With r2SCAN+rVV10, we obtain for the etch step (*CH2)SiF(CH3)2 + HCl(g) → *CH3 + SiClF(CH3)2(g) (HCl breaking the last Si-C back bond) on hydroxylated α-cristobalite SiO2(101) (4.9 OH/nm², single silanols) (1.63 nm² cell) a vibrational zero-point correction to ΔE‡ with respect to the pre-reaction adsorption complex of -0.02 eV, a ΔZPE (separated reactants → TS) of 0.03 eV, a ZPE(adsorbed reactant state) − ZPE(separated reactants) of 0.05 eV and a vibrational zero-point energy of the separated products relative to that of the separated reactants of 0.10 eV.